First-principles data

isolated system of one neutral boron atom and one neutral cobalt atom, lowest-lying state found, measured from the free-atom dissociation limit | scalar-relativistic LDA (remark: not checked against measurements) | interaction energy at a separation of 1.4 Å -4.016 eV
an isolated pair of neutral N and Bi atoms, lowest electronic state found, relative to the separate atoms | scalar-relativistic LDA (remark: not checked against measurements) | interaction energy at a separation of 0.2 Å 9165.9 eV | interaction energy at a separation of 0.25 Å 5715.8 eV | interaction energy at a separation of 0.3 Å 3721.9 eV | interaction energy at a separation of 0.35 Å 2518.7 eV | interaction energy at a separation of 0.4 Å 1771.2 eV | interaction energy at a separation of 0.45 Å 1282.3 eV
an isolated pair of neutral Mg and W atoms, lowest electronic state found, relative to the separate atoms | scalar-relativistic r²SCAN (remark: not checked against measurements) | interaction energy at a separation of 0.25 Å 8435.2 eV | interaction energy at a separation of 0.3 Å 5356.3 eV | interaction energy at a separation of 0.35 Å 3568.9 eV | interaction energy at a separation of 0.4 Å 2479.7 eV | interaction energy at a separation of 0.45 Å 1773.2 eV | interaction energy at a separation of 0.5 Å 1287.7 eV
isolated system of one neutral magnesium atom and one neutral potassium atom, lowest-lying state found, measured from the free-atom dissociation limit | scalar-relativistic PBE0 (remark: not checked against measurements) | interaction energy at a separation of 0.125 Å 11412.0 eV | interaction energy at a separation of 0.15 Å 8341.9 eV | interaction energy at a separation of 0.2 Å 4828.5 eV | interaction energy at a separation of 0.25 Å 3032.3 eV | interaction energy at a separation of 0.3 Å 2045.8 eV | interaction energy at a separation of 0.35 Å 1468.9 eV
an isolated pair of neutral Sn and Ba atoms, lowest electronic state found, relative to the separate atoms | scalar-relativistic Hartree-Fock (remark: not checked against measurements) | interaction energy at a separation of 0.35 Å 9992.1 eV | interaction energy at a separation of 0.4 Å 7002.4 eV | interaction energy at a separation of 0.45 Å 5031.4 eV | interaction energy at a separation of 0.5 Å 3711.8 eV | interaction energy at a separation of 0.6 Å 2073.0 eV | interaction energy at a separation of 0.7 Å 1240.2 eV
an isolated pair of neutral Kr and Tl atoms, lowest electronic state found, relative to the separate atoms | scalar-relativistic LDA (remark: not checked against measurements) | interaction energy at a separation of 0.8 Å 661.7 eV | interaction energy at a separation of 0.9 Å 408.9 eV | interaction energy at a separation of 1 Å 257.7 eV
isolated system of one neutral hydrogen atom and one neutral titanium atom, lowest-lying state found, measured from the free-atom dissociation limit | scalar-relativistic CCSD(T) (remark: not checked against measurements) | interaction energy at a separation of 0.05 Å 4497.4 eV | interaction energy at a separation of 0.07 Å 2869.7 eV | interaction energy at a separation of 0.1 Å 1712.5 eV | interaction energy at a separation of 0.125 Å 1214.0 eV | interaction energy at a separation of 0.15 Å 907.2 eV | interaction energy at a separation of 0.2 Å 560.9 eV
isolated system of one neutral potassium atom and one neutral technetium atom, lowest-lying state found, measured from the free-atom dissociation limit | scalar-relativistic LDA (remark: not checked against measurements) | interaction energy at a separation of 2 Å 0.278 eV | interaction energy at a separation of 2.2 Å -0.313 eV | interaction energy at a separation of 2.4 Å -0.778 eV | interaction energy at a separation of 2.6 Å -1.102 eV